Calculated properties

GaV11 (Immm, #71) was studied in r2SCAN meta-GGA, where its rigidity modulus equals 43.9 GPa, its tensile modulus equals 120 GPa, its Poisson's ratio ν equals 0.36, its density ρ equals 6.42 g/cm^3, its bulk modulus of elasticity equals 145 GPa and its elastic anisotropy (universal index) equals 0.30.

Within r2SCAN meta-GGA, YTaO4 (Cmc21) is found to have an energy separation between the two highest valence bands of 0.00 eV.

Mo2TeSe2S (P3m1) was studied in r2SCAN+rVV10, where its imaginary part of the dielectric constant due to interband transitions at 3 eV equals 15 and its imaginary part of the dielectric constant due to interband transitions at 5 eV equals 14.

Within r2SCAN+U, Ca3Cr2O8 (C2) is found to have a Cr magnetic moment of 0.78 μB.

Within r2SCAN meta-GGA, MnMoNb6 (I4/mmm, #139) is found to have a rigidity modulus of 53.5 GPa, a tensile modulus of 145 GPa, a Poisson's ratio ν of 0.35, a density ρ of 8.63 g/cm^3, a bulk modulus of elasticity of 163 GPa and an elastic anisotropy (universal index) of 0.28.

Within HSE06 hybrid DFT, Cr4NiZnSe8 (F-43m, #216) is found to have a calculated direct band gap of 1.28 eV.

Y3MgC3 (Pmma) was studied in r2SCAN+rVV10, where its calculated energy gap equals 0.00 eV.

Within r2SCAN+rVV10, Al2SeSCl2 (Cm, #8) is found to have a V/N of 24.9 Å³/atom.